DD-RSH-CAM run on cadmium telluride CdTe, Ge_Cd finished: minimum Ge–Te interatomic distance in charge state +2 = 2.63 Å, off-centre displacement of the Ge atom at charge +2 = 0.01 Å, minimum Ge–Te interatomic distance in charge state +1 = 2.72 Å, off-centre displacement of the Ge atom at charge +1 = 0.08 Å